Computed values

Formula, Space group, System, Method, Remark, Result
1T-hafnium(IV) sulfide, P-3m1, -, "MPB, on r2SCAN with the gap of HSE06", the shortest wavelength that was tried, shortest wavelength at which a waveguide's dispersion is anomalous 868 nm
CsCuO, I4/mmm, temperature: 300, Boltzmann equation in r2SCAN+U, -, "mean lattice thermal conductivity in r2SCAN+U at 300 K 1.26 W/(m K); lattice thermal conductivity in its worst direction at 300 K by the Boltzmann equation in r2SCAN+U 1.21 W/(m K); ratio of the best direction's lattice thermal conductivity to the worst's at 300 K by the Boltzmann equation in r2SCAN+U 1.12; mean width of the phonons, as a share of their frequency, at 300 K by the Boltzmann equation in r2SCAN+U 4.20 %; share of the lattice thermal conductivity that is tunnelling between modes at 300 K by the Boltzmann equation in r2SCAN+U 12.00 %"
Ba4 In1 O12 Sb3, I41/amd, -, r2SCAN+rVV10, -, net moment 0.00 μB/atom
Al2 Ge1 O5, Pnnm, -, r²SCAN, -, volume 11.3 Å³/atom
Be1 Se2 Zn1, P-4m2, temperature: 300, r2SCAN+rVV10, -, lattice thermal conductivity in its best direction at 300 K by the Boltzmann equation in r2SCAN 25.56 W/(m K); mean lattice thermal conductivity with one isotope of each element at 300 K by the Boltzmann equation in r2SCAN 26.06 W/(m K); share of the heat-carrying phonons' scattering that is by four-phonon collisions at 300 K by the Boltzmann equation in r2SCAN 10.0 %; free path beyond which half of the heat is carried at 300 K by the Boltzmann equation in r2SCAN 113.4 nm; lattice thermal conductivity along a at 300 K by the Boltzmann equation in r2SCAN 25.56 W/(m K); lattice thermal conductivity along b at 300 K by the Boltzmann equation in r2SCAN 25.56 W/(m K)
Ag2 Cd1 Ge1 S4, I-42m, temperature: 300, "Boltzmann equation in PET-MAD, on a structure that the potential relaxed and DFT didn't", -, "mean lattice thermal conductivity at 300 K by the Boltzmann equation in a learned potential 0.58 W/(m K); lattice thermal conductivity in its best direction at 300 K by the Boltzmann equation in a learned potential 0.64 W/(m K); lattice thermal conductivity in its worst direction at 300 K by the Boltzmann equation in a learned potential 0.47 W/(m K); ratio of the best direction's lattice thermal conductivity to the worst's at 300 K by the Boltzmann equation in a learned potential 1.36; mean lattice thermal conductivity with one isotope of each element at 300 K by the Boltzmann equation in a learned potential 0.59 W/(m K); mean width of the phonons, as a share of their frequency, at 300 K by the Boltzmann equation in a learned potential 6.08 %"
Ba2 F2 O2 Pd1, I4/mmm, -, r²SCAN, -, bulk modulus 90 GPa
As2 Se1 Sn1 Zn2, I-4m2, (116) surface plane, r²SCAN, -, surface energy 0.58 J/m2
Cs2 Sn1 Te4 Zn1, Fddd, -, r2SCAN+rVV10, -, bulk modulus 14 GPa
Au1 Si2, Pbca, -, HSE, -, calculated band gap 0.00 eV
Cu1 La2 O6 Th1, P4/mmm, temperature: 300, "Boltzmann equation in PET-MAD, on a structure that the potential relaxed and DFT didn't", -, "mean lattice thermal conductivity at 300 K by the Boltzmann equation in a learned potential 4.47 W/(m K); mean lattice thermal conductivity with one isotope of each element at 300 K by the Boltzmann equation in a learned potential 4.48 W/(m K); mean width of the phonons, as a share of their frequency, at 300 K by the Boltzmann equation in a learned potential 4.84 %; share of the lattice thermal conductivity that is tunnelling between modes at 300 K by the Boltzmann equation in a learned potential 14.57 %; share of the heat-carrying phonons' scattering that is by four-phonon collisions at 300 K by the Boltzmann equation in a learned potential 5.1 %; free path beyond which half of the heat is carried at 300 K by the Boltzmann equation in a learned potential 6.9 nm"
Mg3 Ni1 O8 Si2, R-3m, (01-12) surface plane, r2SCAN+U, -, ionization energy 7.63 eV
Pt2SeI2, I41/amd, -, r²SCAN, -, energy of formation -0.25 eV/atom
B3 Sc1, P6/mmm, -, r²SCAN, -, "spin polarisation of the current, negative for the minority spin 0.00 %; lowest plasma frequency of any direction 2.81 eV; highest plasma frequency of any direction 3.48 eV; resistivity times mean free path 19.8 10⁻¹⁶ Ω m²; resistivity times mean free path, along the best axis 18.3 10⁻¹⁶ Ω m²; resistivity times mean free path, along the worst axis 23.8 10⁻¹⁶ Ω m²"
Ca3 Li1 Ni8 O16, P1, -, r²SCAN, -, shear modulus 79 GPa; Young's modulus 206 GPa
Al4 C4 Li1 Lu1, P-3m1, -, HSE, -, calculated least direct gap 2.05 eV